[ωB97M-V without VV10//ωB97X-D3(BJ)] gaseous ReBr, name: rhenium monobromide (remark: not checked against measurements; a ground state's spin is unsure): mean static electronic polarisability = 10.8 Å³
[PBEsol] ZrO₂ (polar orthorhombic, No. 29) doped with Y and Nb on 6.25% and 6.25% of the cation sites respectively, 0 GPa, Zr₂₈Y₂Nb₂O₆₄ quasirandom supercell, single configuration: mean static relative permittivity at constant strain = 27.4, static k value along the long a-axis at fixed strain = 23.4, ε22(0), electronic plus ionic, at fixed strain = 30.1, ε33^S (static, polar axis c) = 28.6
[PBEsol] (Mg, Si)-codoped w-AlN with Mg on 8.33% and Si on 8.33% of cation sites, (0001) film, +1% biaxial strain, one Al₄₀Mg₄Si₄N₄₈ SQS (remark: the same calculation in r2SCAN+rVV10 missed its lab check): basal-plane high-frequency permittivity ε∞,11, 3 ∥ c = 4.61, optical dielectric constant along the c-axis = 4.83
[PBEsol] TiSi (titanium monosilicide) (Pnma, No. 62), silicon-site vacancy (V(Si)) (remark: the same calculation in r2SCAN missed its lab check on diffusion in compounds): effective formation energy at 300 °C and exact stoichiometry = 2.38 eV
[ωB97M-V//ωB97X-D3(BJ)] silyl-transfer reaction MoO₂Br₂ + SiH₂Cl₂ → MoO₂(SiHCl₂)Br + HBr in the gas phase (remark: not checked against measurements): activation enthalpy at 298 K relative to the separated reactants on the singlet surface = 167.3 kJ mol⁻¹
[r2SCAN+rVV10] monoclinic (P21/c) HfO2 with Si on 6.25% of the cation sites, clamped to the polar phase's (111) plane at -2% biaxial strain, in its own lowest orientation, one quasi-random Hf30Si2O64 cell (remark: the monoclinic phase is strongly distorted): unit-cell volume per cation site = 33.86 Å³, average biaxial film stress σf (compressive negative) = -2.3 GPa
[optB88-vdW//rev-vdW-DF2] CH₄/HfSi(210) (Si termination, lattice parameters b < c < a) (remark: the same calculation in rev-vdW-DF2 missed its lab check): Ead (negative = bound) = -0.32 eV
[optB88-vdW//PBE0-D3(BJ)] the gas-phase reaction Al(N(CH3)2)(C2H5)2 → AlH(C2H5)2 + CH3NCH2 (remark: the same calculation in ωB97M-V missed its lab check on main-group barriers; the saddle lies below the separated products): transition-state enthalpy relative to reactants at 298 K, one step = 135.8 kJ mol⁻¹
[DD-r2SCAN] baddeleyite-type hafnium oxide, niobium–vacancy defect pair (Nb(Hf)–V(O)), O site, CN = 4 (Hf), d_avg = 2.20 Å, M = 1 μB (q = 0), 2 μB (q = -1) (remark: such barriers missed their lab check, and real ones can be far lower): classical electron capture barrier at charge 0 from the configuration coordinate diagram = 0.20 eV, Eb (Marcus), electron capture, q = 0 = 0.18 eV
[r2SCAN+rVV10] bare Ir(111), RuO4 adsorbed, 1.02 nm² cell (remark: a lower, reacted state exists): adsorption energy for molecular (undissociated) adsorption, negative if favourable = -3.40 eV
[r2SCAN with a full core hole] amorphous indium-gallium oxide (1:1 In:Ga), O atom (neighbours Ga at 1.82 Å (which has 4 O), Ga at 1.90 Å (4 O), In at 2.25 Å (5 O), In at 2.56 Å (7 O); 2.57 Å from the defect) at an O vacancy (charge +2; the missing O was bonded to 2 In and 1 Ga; nearest metals Ga at 2.5 Å, In at 2.5 Å, In at 2.6 Å, Ga at 2.7 Å and In at 3.4 Å), 1 eV line broadening, absolute energy scale set by the measured peak of ZnO (remark: not checked against measurements; a learned potential made the glass): cross section at the 1st of 4 maxima in the O K-edge NEXAFS spectrum = 1.13 Mb, absolute height of the 2nd of 4 peaks in the oxygen K-edge absorption spectrum = 0.88 Mb, O K-edge XANES peak cross-section (peak 3 of 4) = 0.57 Mb, cross section at the 4th of 4 maxima in the O K-edge XANES = 0.35 Mb
[CCSD(T)//ωB97X-D3(BJ)] the gas-phase dissociative electron attachment e⁻ + CHF2CHF2 → CHF2⁻ + CHF2, parent molecule: 1,1,2,2-tetrafluoroethane (remark: not checked against measurements): thermochemical threshold at 0 K = 3.32 eV
[PBE0-D3(BJ)/SMD//B3LYP-D4] aqueous-phase reaction between HF and SiF(SiH₃)₃ forming SiF₂(SiH₃)₂ and SiH₄, un-ionized molecules at 1 M in pure water, without explicit solvation (remark: checked against only a few measurements; the continuum hydrates HF too weakly): ΔG at 25 °C = -105.8 kJ mol⁻¹
[optB88-vdW//rev-vdW-DF2] formation of SiN(C(CH₃)(NCH(CH₃)₂))(CH(CH₃)₂) and atomic iodine from SiIN(C(CH₃)(NCH(CH₃)₂))(CH(CH₃)₂) on Ni-terminated δ-Ni₂Si(100) (all species adsorbed, axes b < a < c) (remark: not checked against measurements; the surface itself rearranges): reaction energy with each species adsorbed separately = -0.67 eV
[transition-state theory on ωB97M-V//r2SCAN+rVV10] a-SiO₂ slab with 4.1 surface OH per nm², reaction O-H* + HfCp(NMe2)3 → O-Hf(C5H5)(NMe2)2* + HNMe2 (HfCp(NMe2)3 = (cyclopentadienyl)tris(dimethylamido)hafnium) at a full inhibitor layer of trimethoxy(propyl)silane (bound by Si(nPr)(OMe)3 + H* → SiC5H13O2* + CH4O; 2.8 per nm²), 1.45 nm² surface unit cell, gas-phase pressure of 10 Pa (remark: not checked against measurements; a higher saddle may lie on the way; a spectator ligand has slipped on or left its metal; no saddle was found; one patch of a glass that a learned potential made; the products lie above the transition state; the slab has a lower form; with estimated vibrations): log10 of the net turnover frequency in s⁻¹ at 150 °C, neglecting competing reactions = -29.2, log10 of the net turnover frequency in s⁻¹ at 250 °C, neglecting competing reactions = -24.4, log10 of the net turnover frequency in s⁻¹ at 350 °C, neglecting competing reactions = -21.1
[PBEsol] Cu (copper) (Fm3̄m, No. 225), tungsten as a solute on the (100) face, substitutional W on a mid-terrace top-layer Cu site of unreconstructed vicinal (9 1̄ 1), 11.4 Å wide terraces, one W every 7.6 Å along the [011] step direction: W site moment, m(W) = 0.0 μ_B
[RPBE//r2SCAN+rVV10] Cl-covered Ru(0001) at a coverage of 4.0 Cl atoms/nm², starting from the clean surface, reaction HCl(g) → Cl(surface) + 1/2 H2(g), simulation cell with a 0.76 nm² cross-section parallel to the surface (remark: r2SCAN+rVV10 missed its lab check): coverage-averaged reaction energy, 0 → this coverage = -1.12 eV
[LAK on r2SCAN geometries] InGaZnO₄ in a low-density amorphous state at 5.24 g/cm³, Ga atom (neighbours O at 1.92, 1.93, 2.03 and 2.15 Å; H at 1.59 Å; nearest metal Zn at 2.95 Å; 1.59 Å from the defect) at an O vacancy holding two H (charge 0; as two H on metals; the missing O was bonded to 2 Ga and 1 Zn; nearest metals Ga at 1.9 Å, Zn at 2.1 Å, Ga at 2.2 Å, In at 3.4 Å and Ga at 3.7 Å) (remark: such values missed their lab check; a learned potential made the glass; the sign means little, as η is near 1): quadrupole interaction constant C_Q of the ⁷¹Ga nucleus = 14.7 MHz, asymmetry ηQ of the quadrupole coupling tensor = 0.94
[r2SCAN] amorphous In-Zn oxide (In:Zn = 5:1), Zn atom (bonded to 5 O; 2.90 Å from the defect) at interstitial H (charge -1; as H on metal; nearest metals In at 1.9 Å, In at 1.9 Å, Zn at 2.8 Å, Zn at 2.9 Å and In at 3.1 Å) (remark: such values missed their lab check; a learned potential made the glass; usually not the lowest form at this charge; includes a lasting rearrangement of the glass): C_Q(⁶⁷Zn) = -21.1 MHz, asymmetry ηQ of the quadrupole coupling tensor = 0.55
[r2SCAN+rVV10] a-Ta₂O₅ slab with 4.7 surface OH per nm², reaction MoOCl4 → MoOCl3* + Cl* (with one of the surface's O pulled off it and onto the Mo), cell footprint 1.27 nm² (remark: this method missed its lab check on barriers; a lower path may exist; one patch of a glass that a learned potential made; the slab has a lower form): apparent barrier (transition state vs. separated reactants) = -1.24 eV
[rev-vdW-DF2] Ni(CH₃C(O)CC(CH₃)O) fragment adsorbed on the (110) surface of NiAl terminated by both aluminum and nickel: r_max(Ni–C), adsorbate-internal bonds = 2.06 Å
[TASK] orthorhombic ScRuSi (remark: not checked against measurements): ballistic conductance per unit area across the (001) plane = 0.539 ×10¹⁵ S/m², ballistic conductance per unit area across the (100) plane = 0.384 ×10¹⁵ S/m², ballistic conductance per unit area across the (010) plane = 0.665 ×10¹⁵ S/m², ballistic conductance per unit area across the (110) plane = 0.599 ×10¹⁵ S/m², ballistic conductance per unit area across the (101) plane = 0.478 ×10¹⁵ S/m², ballistic conductance per unit area across the (011) plane = 0.655 ×10¹⁵ S/m²
[HISS] threefold-coordinated N with a dangling bond (bonded to three Ga) near the Al₂O₃/GaN(0001) interface, 1.0 Å into the GaN from interface 2, the N face, (000-1), of GaN against Al2O3, total charge +1, reaction: among the atoms of N-H + H on an anion, a step that breaks N-H, O-H, Al-O, Al-O and Al-O and forms N-H, O-Al and O-H (remark: one path at one site in one model; not checked against measurements): FS energy vs. bare neutral DB, H₂(g) and a hole at the GaN VB edge = -4.64 eV
[r2SCAN] added La atom in a-SiO₂, ground-state site in each structural model, averaged over models (remark: not checked against measurements; a learned potential made the glass): (3+/+) charge transition level above the VBM = 2.48 eV, (+/0) charge transition level above the VBM = 4.77 eV
[r2SCAN+rVV10] GaMe3 adsorbed on Si(110), with one H on each top Si atom, coverage 0.80 × 10¹⁴ cm⁻², molecular state: E_def,surf = 0.01 eV, distortion energy of the adsorbate, E_dist,ads = 0.03 eV, adsorbate-surface interaction energy relative to the deformed fragments = -0.45 eV, nonlocal dispersion contribution to the adsorption energy = -0.26 eV
[PBE0-D3(BJ)//ωB97X-D3(BJ)] gas-phase electron-impact dissociative ionization CH₂ClCH₂Cl + e⁻ → CH₂ClCH₂⁺ (rearranged) + Cl + 2e⁻, parent molecule: 1,2-dichloroethane: thermochemical threshold at 0 K = 11.17 eV
[PBEsol on r2SCAN geometries] Nb₄N₃ (niobium nitride) (I4/mmm, No. 139), solute Co atoms, chemical-potential range limited by precipitation of the pure elements or by vacancies forming spontaneously, without other compounds as competing phases (remark: the same calculation in r2SCAN missed its lab check; this route is in doubt): equilibrium activation energy Q for diffusion via Nb vacancies in the Nb-rich limit, measured from its lowest-energy site = 5.54 eV, equilibrium Ea for Nb-vacancy-assisted diffusion from the ground-state site, N-rich = 2.95 eV
[optB88-vdW//rev-vdW-DF2] adlayer of WCp on W(110), 1.78 nm² of surface per periodic cell (remark: not checked against measurements): adlayer formation energy per adsorbate at 5.1/nm², with bulk W, gaseous CH₄ and gaseous H₂ as reference states = 5.35 eV
[r2SCAN-D4//ωB97X-D3(BJ)] gas-phase dissociative electron attachment e⁻ + GaMe(OH2) → Ga(OH2)⁻ (as loosely held pieces) + CH3 (remark: not checked against measurements): thermochemical threshold at 0 K = 1.91 eV
[r2SCAN+rVV10//rev-vdW-DF2] Al(CH3CH(CH2)CH3)Cp adsorbed on Al-terminated RuAl(100) (remark: the same calculation in rev-vdW-DF2 missed its lab check): formation energy, ΔE_form, using solid Al, CH₄ gas and H₂ gas as references = 8.29 eV
[HSE06] Pca2_1 ZrO₂:Si with 3.12% Si on the cation sublattice and 1.56% uncompensated O vacancies on the O sublattice, 0 GPa, Zr₃₁SiO₆₃ quasirandom supercell, single configuration (remark: not checked against measurements): calculated bandgap energy (counting any defect levels) = 2.01 eV
[rev-vdW-DF2] the reaction SiH2CH3* → SiHCH3* + H* on Si-terminated Mo3Si(110): length of the breaking Si-H bond in the transition state = 2.34 Å, ν‡ (magnitude of the imaginary frequency, fixed slab) = 400 cm^-1, net adsorbate charge at the transition state from Bader analysis = -0.33 e, zero-point energy contribution to the forward activation barrier = -0.06 eV